Simulation summary

Formula  Symmetry  System  Functional  Remark  Result  lab value
AgNi3Pd  C2/c  -  BLYP  -  density of states within about 0.4 eV of the Fermi level 1.420 states/eV per atom; spin polarisation near the Fermi level -56.69 %; largest spin moment on one atom 0.644 μB  -
Nb4Ni4SiGe3  I4mm  +1.5% uniaxial strain along [110]  optB88-vdW  -  density of states within about 0.4 eV of the Fermi level 0.729 states/eV per atom  -
LaPPt5  P4/mmm  -  GGA-PBEsol  -  formation energy -0.66 eV/atom  -
Ti3Zn  I4/mmm  -  GGA-PBEsol  -  resistivity at 300 K 50.2 μΩ cm  -
TiIrRhIn  I-4m2  -  LDA  -  formation energy -0.66 eV/atom  -
ordered Mg0.4Cd0.4Zn0.2Se  I-4m2  -  GGA-PBEsol  -  hole mass (harmonic mean over directions) 0.322 m_e; shear modulus (Hill average) 16.78 GPa; Young's modulus (Hill average) 45.46 GPa; elastic constant C11 80.16 GPa; elastic constant C12 30.55 GPa  -
Nb2GaAl3  R-3m  at 9 GPa  PBEsol+DMFT  -  largest lasting moment of a d shell in the paramagnet 0.112 μB; largest instantaneous moment of a d shell 1.743 μB; mass enhancement of the quasiparticles 1.089  -
AlMo  Cmcm  -  optB88-vdW  -  density of states within about 0.2 eV of the Fermi level 0.748 states/eV per atom; mean Fermi velocity 3.502 10⁵ m/s  -
beta-cristobalite SiO2  I-42d  +1.5% shear strain between [110] and [001]  HSE06  -  calculated band gap 7.57 eV  unstrained SiO2 (phase not stated): band gap 8.8 eV (approximate value)
Br3ClCs2Hg  Immm  -  r²SCAN  -  lattice constant a 5.522 Å; lattice constant b 5.614 Å; lattice constant c 17.55 Å; density 4.526 g/cm³; mean distance to the nearest neighbour 3.011 Å; shortest distance from Cl to its first shell of neighbours 2.761 Å  -
ordered In0.2Ga0.8P0.2As0.8  R3m  +0.75% biaxial strain in the (0001) plane  r²SCAN  -  volume 23.6 Å³/atom  -
Ni2Si2Zn  I4/mmm  -  HSE06  -  calculated band gap 0.00 eV  -
Pt3W  Pmmm  -  SG4  -  calculated band gap 0.00 eV  -
Zr2Rh6B  Fm-3m  -  vdW-DF3-opt1  -  density of states within about 0.2 eV of the Fermi level 0.660 states/eV per atom  -
Ba2CuAgO3  Cm  -  rev-vdW-DF2  -  volume 21.8 Å³/atom  -
LaMg4Y  F-43m  -1.5% biaxial strain in the (110) plane  HSE06  without LO-TO splitting  highest zone-center phonon 321 cm-1  -
ordered Cd0.25Zn0.75Te0.5Se0.5  Pmm2  -  GGA-PBEsol  -  bulk modulus 54 GPa  -
MgRu2Ta  P4/mmm  -  HSE06  -  density of states within about 0.2 eV of the Fermi level 0.377 states/eV per atom; mean Fermi velocity 6.443 10⁵ m/s  -
CdS3Si  R-3  -  r²SCAN+D3(BJ)  -  hole mass (harmonic mean over directions) 0.656 m_e  -
fergusonite LuNbO4  -  +1% biaxial strain in the (001) plane  PET-MAD-S 1.6 (machine-learned potential)  -  energy relative to the unstrained cell 1.657 meV/atom; mean in-plane stress, positive in tension 2.166 GPa  -
BeTe  F-43m  +0.5% uniaxial strain along [001]  r²SCAN  -  calculated smallest direct gap 4.019 eV  unstrained BeTe (zinc blende, F-43m): smallest direct gap 4.1 eV (300 K, optical reflection)
LaRbSe2  R-3m  -  r²SCANh  -  calculated smallest direct gap 3.493 eV  -
Al2BiLaO6  Imm2  +3% uniaxial strain along [100], other dimensions held  LDA  doubtful: this method may have relaxed the cell to another structure than the given one  calculated band gap 2.90 eV  -
Ba4BrHN2  R-3m  -  r²SCAN+D3(BJ)-ATM  -  volume 26.3 Å³/atom  -